{"compound": "YInO3", "space_group": "Pm", "method": "r2SCAN meta-GGA", "average bond length from Y to its 6 closest atoms [angstrom]": 2.322, "average bond length from In to its 6 closest atoms [angstrom]": 2.251}